{"compound": "uncovered (111) face of palladium", "system": "surface Pd atom (bonded to 9 Pd, and to Si of the adsorbate; 0.1 Å above the adsorbate-free surface's top heavy atom; Pd-Pd 2.73 to 2.80 Å, Pd-adsorbate Si 2.61 Å) beside reacted SiH2Cl2 (split into Cl2Si (on Pd) and 2 × H (on Pd)), 0.95 nm⁻² coverage", "method": "RPBE ΔSCF on r2SCAN+rVV10 geometries", "remark": "its lab check passed, but had no case like this; other products may be lower", "Pd 3d5/2 BE (vs. E_F, one-point calibration to experiment) [eV]": 335.08, "E_B(Pd 3d5/2) − E_B(substrate Pd 3d5/2) [eV]": -0.01}